When Cl on O's site next to Ga on Zr's site in monoclinic ZrO2 (P21/c) (charge +1, spin 1/2, on the O site with 3 Zr at a mean 2.09 Å, about C1 symmetry, nucleus: Zr with 7 O at 2.05 to 2.30 Å, 2.05 Å from the atom with the most spin) is calculated with PBEsol on HSE06 geometries (remark: this charge is never the stable one; the isotropic part is numerically unsure by about 3 MHz; the isotropic part lacks core polarization), the isotropic ⁹¹Zr hyperfine coupling a is 10.1 MHz.